Simulation summary

At the HISS level, interstitial C near the interface of nitrided SiO2 on the polar faces of 4H-SiC (0.6 Å into the amorphous SiO2 from interface 2, the C face, (000-1), of 4H-SiC against nitrided SiO2, bonded to 1 C + 3 Si at charge +2, bonded to 1 C + 2 Si at charge -4, Fermi level at the VBM of 4H-SiC, against graphite) (remark: one site in one model; includes a wider rearrangement of the stack; not checked against measurements) shows a formation energy of the 0 charge state of 2.30 eV.
According to optB88-vdW//rev-vdW-DF2, CHCHCCHCH adsorbed on Al-terminated NiAl(100) (remark: the same calculation in rev-vdW-DF2 missed its lab check) has a formation energy relative to CH4(g) and H2(g) of 3.51 eV.
At the DFT-HSE06 level, V_O in amorphous Sn-Zn-O (Sn:Zn = 1:1 at. ratio) (4-site average, 1 Sn + 2 Zn around O, E_F = E_CBM, chemical potential from ½O2) (remark: a learned potential made the glass; not checked against measurements) shows an energy required to form the defect in charge state +2 of 2.73 eV.
At the RPBE//rev-vdW-DF2 level, atomic O adsorbed on Si-terminated NiSi2(111) precovered with 15.6 Si per nm² (1.15 nm² cell) (remark: the same calculation in rev-vdW-DF2 missed its lab check on clean surfaces) shows a formation energy relative to H2O(g) and H2(g) of -0.26 eV and an E_ads − E_ads(clean surface), positive if weaker of -0.37 eV.
At the HSE06 (relaxed in HSE06) level, oxygen interstitial (O_i) in a-In-Ga-Zn-O with In:Ga:Zn = 3:1:1 (site where the defect resides as a peroxide in charge state 0, first O coordinated by In (2.26, 2.29, 2.31 Å), second O by In (2.27, 2.28 Å), Fermi level at the conduction band minimum, relative to ½O2) (remark: a learned potential made the glass; not checked against measurements, and a related check on crystals missed; one site in one model; includes a lasting rearrangement of the glass) shows an energy required to form the defect in charge state -2 of -0.01 eV.
At the RPBE//rev-vdW-DF2 level, the RhF2 adsorbate on the RhAl(110) slab with mixed Al–Rh termination and a pre-existing adlayer of 5.9 Al(CH3) units per nm² (periodic surface cell of 1.01 square nanometres) (remark: the same calculation in rev-vdW-DF2 missed its lab check on clean surfaces; the layer rearranges into a higher form than its reference, and a lower one may exist) shows a formation energy relative to Rh(s), HF(g) and H2(g) of 1.01 eV and an E_ads − E_ads(clean surface), positive if weaker of 0.95 eV.
At the DFT-r2SCAN level, interstitial O near the interfaces of the Hf0.5Zr0.5O2/SiO2/Si(001) structure (1.5 Å into the amorphous SiO2 from interface 3, the second interface of SiO2 with Hf0.5Zr0.5O2, bonded to 1 O + 1 Si at charge 0, bonded to 2 Si at charge -2, Fermi level at the VBM of Si, against O2 molecules) (remark: one site in one model; not converged with the cell's size; not checked against measurements) shows a formation energy of the -1 charge state of 0.14 eV and a formation energy of the -2 charge state of -1.30 eV.
According to DFT-r2SCAN, F interstitial in amorphous In-Zn-O (In:Zn = 2:1) (site where it relaxes to a fluoride ion in the -1 charge state, d(F–Zn) = 2.16 Å, d(F–In) = 2.25, 2.35 Å, E_F = E_C, μ_F = ½E(F2)) (remark: a learned potential made the glass; not checked against measurements; one site in one model; includes a lasting rearrangement of the glass) has an energy required to form the defect in charge state -1 of -3.08 eV.
According to RPBE//rev-vdW-DF2, SiH3 adsorbed on the Mo(110) surface precovered with 6.2 × 10^14 I atoms/cm² (periodic surface cell of 1.12 square nanometres) (remark: the same calculation in rev-vdW-DF2 missed its lab check on clean surfaces; an adsorbed state may be short-lived) has a formation energy relative to SiH4(g) and H2(g) of 0.01 eV and an E_ads − E_ads(clean surface), positive if weaker of 1.61 eV.
At the DFT-r2SCAN level, a near-interface interstitial H atom in the Si3N4-on-GaN(1-100) stack (5.8 Å into the GaN from interface 2, bonded to 1 Ga + 1 N at charge +1, bonded to 3 Ga at charge -1, Fermi level at the VBM of GaN, against H2 molecules) (remark: one site in one model; not checked against measurements) shows a formation energy of the +1 charge state of -0.01 eV and a formation energy of the -1 charge state of 4.35 eV.
According to HISS, substitutional F on the O site in amorphous Ga-Zn-O (Ga:Zn = 5:1) (O site originally coordinated by three Ga at 1.85, 1.86 and 1.96 Å, Fermi level at the CBM, relative to ½F2 and ½O2) (remark: a learned potential made the glass; not checked against measurements; one site in one model; may include the glass's own relaxation; includes a lasting rearrangement of the glass) has an energy required to form the defect in charge state +1 of 0.34 eV.
At the rev-vdW-DF2 level, atomic H adsorbed on Si-terminated IrSi(011) (axes b < a < c) precovered with 7.6 Si per nm² (1.57 nm² cell) (remark: this method missed its lab check on clean surfaces) shows a reaction energy of formation from gaseous H2 of -0.50 eV and an E_ads − E_ads(clean surface), positive if weaker of -0.13 eV.
At the HISS level, Si_Al near the a-Al2O3/a-InGaZn4O7 interface (0.5 Å into the amorphous Al2O3 from interface 1, at a site bonded to 5 O, Fermi level at the VBM of amorphous InGaZn4O7, against Si and fcc Al) (remark: one site in one model; a hybrid's energy for a metal is a doubtful reference; not checked against measurements) shows a formation energy of the +1 charge state of -1.98 eV.
At the DFT-r2SCAN level, O_i point defect near the interface of a-ZrO2 on a-SiO2 (0.8 Å from interface 1 in a-ZrO2, bonded to 2 O for q = +2 and to 3 Zr for q = -2, E_F at the VBM of a-ZrO2, relative to O2 molecules) (remark: one site in one model; its depth differs with its charge; not checked against measurements) shows a formation energy of the +1 charge state of 0.46 eV.
At the HISS level, substitutional N on the O site in amorphous Ga-Zn-O (Ga:Zn = 1:1) (site: O, original coordination: 2 Ga (1.85, 1.89 Å) + 2 Zn (2.12, 2.25 Å), Fermi level: CBM, reference states: ½N2 and ½O2) (remark: a learned potential made the glass; not checked against measurements, and a related check on crystals missed; a single hole may be bound too weakly; one site in one model) shows an energy required to form the defect in charge state 0 of 4.90 eV.
At the optB88-vdW//rev-vdW-DF2 level, Al(MeCp)I adsorbed on Al-terminated D023-ZrAl3(110) (remark: the same calculation in rev-vdW-DF2 missed its lab check; some starts fell apart, so it may be short-lived) shows a formation energy (reference phases: Al(s), CH4(g), HI(g), H2(g)) of 3.36 eV.
At the HISS level, oxygen interstitial (O_i) in a-In-Ga-Zn-O with In:Ga:Zn = 2:1:2 (site that relaxes to a peroxide ion in charge state 0, with one O bonded to Ga at 2.12 Å and In at 2.23 Å and the second O to Ga at 1.94 Å and Zn at 1.97 Å, E_F = E_CBM, μ referenced to ½O2) (remark: a learned potential made the glass; not checked against measurements, and a related check on crystals missed; one site in one model) shows an energy required to form the defect in charge state -2 of -1.68 eV.
At the DFT-HSE06 level, V_O in amorphous In-Nb-O (In:Nb = 5:1 at. ratio) (3-site average, 2 In + 1 Nb around O, E_F = E_CBM, chemical potential from ½O2) (remark: a learned potential made the glass; not checked against measurements; single trapped electrons weren't searched, and may be lower in hybrids) shows an energy required to form the defect in charge state +2 of 2.88 eV.
According to rev-vdW-DF2, Ir(C2H4)Cp adsorbed on Ir(100) (remark: this method missed its lab check; an adsorbate's ring lies on the surface, and has nearly left its metal) has a formation energy relative to Ir(s), CH4(g) and H2(g) of 4.85 eV.
According to HISS, interstitial H near the interface of pseudomorphic Al0.5Ga0.5N on GaN(0001) (2.4 Å into the Al0.5Ga0.5N from interface 1, the Ga face, (0001), of GaN against Al0.5Ga0.5N, bonded to 1 N at charge +1, bonded to 1 Al + 2 Ga at charge -1, Fermi level at the VBM of GaN, against H2 molecules) (remark: one site in one model; not checked against measurements) has a formation energy of the +1 charge state of -1.05 eV, a formation energy of the 0 charge state of 3.10 eV and a formation energy of the -1 charge state of 5.35 eV.
According to rev-vdW-DF2, SiBrCl2 adsorbed on Si-terminated ZrSi2(021) (axes c < a < b) (remark: this method missed its lab check) has a ΔE_f [HCl(g)/SiH4(g)/HBr(g)/H2(g) reference] of -3.54 eV.
At the DFT-HSE06 level, interstitial O near the orthorhombic Hf0.5Zr0.5O2(100)/amorphous Al2O3 interface (4.7 Å into the orthorhombic Hf0.5Zr0.5O2 from interface 2, bonded to 1 Hf + 2 Zr at charge 0, bonded to 2 Hf + 2 Zr at charge -2, Fermi level at the VBM of orthorhombic Hf0.5Zr0.5O2, against O2 molecules) (remark: one site in one model; the defect moves or rebonds away from this site; not checked against measurements) shows a formation energy of the 0 charge state of 1.64 eV.
At the HISS level, H_i point defect near the interface of a-La2O3 on a-SiO2 (located 4.0 Å from interface 1 within a-La2O3, at q = +1 bonded to 1 La + 1 O, at q = -1 bonded to 3 La, E_F at the amorphous La2O3 VBM, vs molecular H2) (remark: one site in one model; not checked against measurements) shows a formation energy of the +1 charge state of -3.94 eV.
At the DFT-HSE06 level, V_O in amorphous Sn-Zn-O (Sn:Zn = 1:2 at. ratio) (7-site average, 1 Sn + 2 Zn around O, E_F = E_CBM, chemical potential from ½O2) (remark: a learned potential made the glass; not checked against measurements) shows an energy required to form the defect in charge state +2 of 2.97 eV.